{"compound": "monoclinic Sr2CrCl6", "space_group": "P2_1/c", "method": "r2SCAN+U+rVV10", "nearest-neighbour Cr–Cl distance [Å]": 2.38, "nearest-neighbour Sr–Cl distance [Å]": 2.94}
{"compound": "orthorhombic Mg2ZnGa3", "space_group": "Fmmm", "method": "DFT (r2SCAN)", "width of the energy range where the principal components of Re ε differ in sign [eV]": 0.14, "interband ε_2 averaged over 800–2500 nm": 23}